Task: estimate the optB86b-vdW result for a parallel WSi<sub>2</sub>N<sub>4</sub> bilayer sliding from AbBcBbA BcCaCcB to AbBcBbA CaAbAaC stacking (1 GPa out-of-plane compression, bottom-to-top site notation, anions capitalized) (remark: not checked against measurements).
Answer: energy of a shear domain wall (Frenkel-Kontorova model) 1.803 eV/nm, energy of a tensile domain wall (Frenkel-Kontorova model) 3.007 eV/nm and width of a tensile domain wall (Frenkel-Kontorova model) 10.78 nm

Q: What does optB86b-vdW give for an Se/Se-interfaced GaSe-type Ga<sub>2</sub>SeTe bilayer, atomic planes Te-Ga-Ga-Se-Se-Ga-Ga-Te from the bottom, sliding AbbA BccB to AbbA CaaC (stacking notation starts at the bottom, capitals mark anions) (remark: not checked against measurements; sensitive to the choice of valence shells)?
A: The energy of a shear domain wall (Frenkel-Kontorova model) is 0.718 eV/nm, the energy of a tensile domain wall (Frenkel-Kontorova model) is 1.149 eV/nm and the width of a tensile domain wall (Frenkel-Kontorova model) is 6.10 nm.

Q: What does LDA give for a P-stacked bilayer of GaSe-type InS on the sliding path AbbA/BccB → AbbA/CaaC (stacking notation starts at the bottom, capitals mark anions) (remark: not checked against measurements)?
A: The energy of a shear domain wall (Frenkel-Kontorova model) is 0.718 eV/nm, the energy of a tensile domain wall (Frenkel-Kontorova model) is 1.213 eV/nm and the width of a tensile domain wall (Frenkel-Kontorova model) is 5.47 nm.

Task: estimate the LDA result for antiparallel BL CdI<sub>2</sub> in the AbC AcB → AbC BaC sliding transition (stacking notation starts at the bottom, capitals mark anions) (remark: not checked against measurements).
Answer: energy of a shear domain wall (Frenkel-Kontorova model) 0.456 eV/nm, energy of a tensile domain wall (Frenkel-Kontorova model) 0.777 eV/nm and width of a tensile domain wall (Frenkel-Kontorova model) 4.82 nm